hybrid DFT (HSE06) predicts that the (100) surface of Tl2HgSiSe4 (I-42m) (11.9 Å film) has a conduction band minimum below the vacuum level of 4.22 eV.
PBEsol+D4+SOC gives the (1 0 0) facet of tetragonal CsSrCl3 (7.8-Å-thick slab) a theoretical bandgap of 4.94 eV.
HSE12s gives triclinic CuAgHPS4 (No. 1) a theoretical bandgap of 2.94 eV.
DFT (r2SCAN) gives cubic V-Cr-Ga compound V6CrGa (No. 200) an electronic density of states near the Fermi level (within about 0.4 eV) of 1.018 states/eV per atom, a G_H of 80.41 GPa, an isotropic Young's modulus in the Voigt–Reuss–Hill (VRH) scheme of 212.5 GPa, a second-order elastic constant C11 of 324.0 GPa, a second-order elastic constant C12 of 135.3 GPa and a second-order elastic constant C44 of 72.28 GPa.